Computed values

[rev-vdW-DF2] Cr on Mo's site beside O on S's site in free-standing monolayer 2H-MoS2 (remark: its spin or shape changed in this method; not checked against measurements): binding energy E_b (neutral pair from neutral constituents, positive = bound) = -0.07 eV
[DFT-PBEsol] rutile-phase TiO2 containing 1 Sc and 1 Sb in place of Ti atoms per 8 formula units, lowest-energy configuration found, zero stress, space group C2/m, axes of the ideal rutile cell with a ≤ b (remark: not checked against measurements): a-axis lattice constant = 4.635 Å, lattice constant b = 4.635 Å, lattice parameter c = 3.006 Å, V_f.u. = 32.29 Å³, max(abs(α − 90°), abs(β − 90°), abs(γ − 90°)) = 0.3 deg